Computed values

When monoclinic Cr2VTe4 in C2/m is calculated with r2SCAN, the magnetic moment is 1.29 μB/atom.